Computed values

MACE-MPA-0 (machine-learned potential) run on SrCaBi6 (P4/mmm), Cd substituting for Bi (next to 8 Bi and 4 Sr), 1 in 24 finished: substitution energy = 0.1 eV
vdW-DF-C09 run on V4MoAl (P4/mmm), Tl substituting for Al, 1 in 4 (remark: doubtful: it includes the strain energy of another functional's geometry) finished: substitution energy = 1.7 eV
r²SCAN run on Nb2V3Al intermetallic (R-3m), substitutional W on the vanadium site, 1 out of 12 finished: substitution energy = 0.0 eV
r²SCAN run on ordered CuIn0.5Al0.5S1.5Se0.5 (P1), substitutional Hg on the Cu site (site 1 of 2), 1 out of 8 finished: substitution energy = 1.8 eV
r²SCAN run on calcium manganese ruthenium silicide (CaMnRuSi2) (I-4m2), substitutional Al on the Si site, 1 out of 10 finished: substitution energy = 1.1 eV
PBEsol run on cubic BaFeO3 (Pm-3m), substitutional Sb on the Fe site, 1 out of 7 finished: substitution energy = -0.8 eV
HSE06 run on Ti2ZnSn (P4/mmm), Pb substituting for Sn, 1 in 8 finished: substitution energy = 0.8 eV
r2SCAN+SOC run on Ti2RhPtCu2Al2 (P-4m2), substitutional Ag on the Pt site, 1 out of 4 finished: substitution energy = 2.4 eV
rMS-RPBEl run on A15 V3Si (Pm-3n), Be substituting for Si, 1 in 8 finished: substitution energy = 2.1 eV
HSE06 run on iron titanium silicide (Fe4TiSi3) (P4/mmm), substitutional Sn on the Si site (site 1 of 3), 1 out of 12 finished: substitution energy = 3.2 eV
PBEsol run on CsCl-type PdIn, substitutional Sb on the Pd site, 1 out of 16 finished: substitution energy = 2.7 eV
PBEsol run on barium chromium sulfide (BaCrS2) (P4/nmm), substitutional La on the Ba site, 1 out of 8 (remark: doubtful: it includes the strain energy of another functional's geometry) finished: substitution energy = 0.4 eV
SevenNet-0 (machine-learned potential) run on tantalum cobalt telluride (TaCoTe2) (P2_1/c), substitutional P on the Te site (5-fold site), 1 out of 16 (remark: doubtful: it includes the strain energy of another functional's geometry) finished: substitution energy = -0.8 eV
PET-OMat-S (machine-learned potential) run on RhIn5 (I4/mcm), Mg substituting for In (10-fold site), 1 in 20 finished: substitution energy = -0.4 eV
HSE06 run on δ-AuSn (P63/mmc), Cu substituting for Au, 1 in 16 finished: substitution energy = 0.2 eV
MACE-MPA-0 (machine-learned potential) run on MgY4Zn2Al intermetallic (R-3m), substitutional La on the Y site (14-fold site), 1 out of 16 finished: substitution energy = 0.2 eV
PET-MAD-S 1.6 (machine-learned potential) run on In2GaBSb4 (Pmm2), substitutional Pb on the In site, 1 out of 8 finished: substitution energy = 0.9 eV
r²SCAN run on scandium rhodium phosphide (ScRh6P4) (P-6), substitutional Ag on the Rh site (11-fold site), 1 out of 18 finished: substitution energy = 1.9 eV
rev-vdW-DF2 run on strontium copper oxide (Sr5Cu2O8) (I4/mmm), substitutional Ba on the Sr site (site 2 of 2), 1 out of 15 (remark: doubtful: it includes the strain energy of another functional's geometry) finished: substitution energy = 0.6 eV
r²SCAN run on ScPt2Ag intermetallic (I4/mmm), substitutional Cu on the Ag site, 1 out of 8 finished: substitution energy = -0.2 eV
MACE-MPA-0 (machine-learned potential) run on vanadium sulfide (VS) (P-6m2), substitutional Ti on the vanadium site, 1 out of 18 finished: substitution energy = -1.1 eV
HSE06 run on lithium barium zirconium sulfide (Li2Ba2ZrS5) (C2/m), substitutional Ni on the Li site, 1 out of 6 (remark: doubtful: it includes the strain energy of another functional's geometry) finished: substitution energy = 1.4 eV
HSE06 run on MgLa2Pd3As4 (P-4m2), Cd substituting for Mg, 1 in 4 (remark: doubtful: it includes the strain energy of another functional's geometry) finished: substitution energy = 1.0 eV
HSE06 run on ordered TaTi3Si2.5Ge1.5 (Pm), substitutional Mo on the Ta site (next to 3 Ge, 5 Si, 2 Ta and 2 Ti), 1 out of 4 (remark: doubtful: it includes the strain energy of another functional's geometry) finished: substitution energy = 0.5 eV
PBEsol run on Ta3Nb3Co7 intermetallic (R3m), substitutional W on the Ta site (16-fold site), 1 out of 12 finished: substitution energy = 0.5 eV
HSE06 run on yttrium titanium nitride (Y5TiN6) (C2/m), substitutional S on the N site (site 1 of 2), 1 out of 18 finished: substitution energy = 0.5 eV
PBEsol run on HgTeSe2, S substituting for Se in a sheet, 1 in 24 finished: substitution energy = 0.0 eV
GAM run on ordered In0.5Ga0.5Se0.875Te0.125 (Pm), substitutional Hg on the In site (site 1 of 4), 1 out of 8 (remark: doubtful: it includes the strain energy of another functional's geometry) finished: substitution energy = 1.3 eV
rVV10 run on nevskite (BiSe), substitutional Cd on the Bi site (site 2 of 3), 1 out of 18 (remark: doubtful) finished: substitution energy = -0.1 eV
PBEsol run on Pb3CdTe4 (Cmmm), Tl substituting for Pb (site 2 of 2), 1 in 12 finished: substitution energy = 0.4 eV
PBEsol run on B2 RuAl, substitutional Sn on the Ru site, 1 out of 16 finished: substitution energy = 1.1 eV
PBEsol run on L12 VRh3, substitutional Ti on the vanadium site, 1 out of 8 finished: substitution energy = -1.1 eV